When the (112̄0) surface plane of trigonal Co₂AgAl (P3m1) (8.1 Å film) is calculated with EAM (force field), the surface energy per unit area is 1.37 J/m².

We ran DFT-PBEsol on the (110) surface plane of tetragonal Sc₅RhAu₄ (P4/mmm) (4.7 Å film) and found that its density of states N(E) averaged over approximately E_F ± 0.2 eV is 0.933 states/eV per atom.

We ran DFT-PBEsol on tetragonal Ag₂GaBS₄ (I4̄) and found that its bulk modulus is 86 GPa.

We ran DFT-r2SCAN on cubic SnHg₃S₄ (P4̄3m) and found that its formation energy per atom is -0.19 eV/atom.

We ran DFT-r2SCAN on B substituting for Si in Si2GeSn (Fmm2) (1 in 16) (remark: doubtful) and found that its substitution energy is 0.83 eV.

We ran rev-vdW-DF2 on a sheet of H2CoO2 (P-3m1) (3 layers) and found that its density of states N(E) averaged over approximately E_F ± 0.2 eV is 0.894 states/eV per atom, its spin polarisation in the vicinity of the Fermi level is -99.87 % and its maximum atom-resolved spin moment is 2.611 μB.

We ran DFT-HSE06 on the (010) surface of SrAu2SnS4 (I222) (15.2 Å film) and found that its theoretical E_g (direct) is 2.136 eV.

When the neutral Ptᵢ defect in trigonal Pt₅S₄Se₆ (P3̄m1) (60-atom cell, from the pure elements) is calculated with r2SCAN+D3(BJ)-ATM+SOC (remark: doubtful: it includes the strain energy of another functional's geometry), the formation energy E_f is 1.77 eV.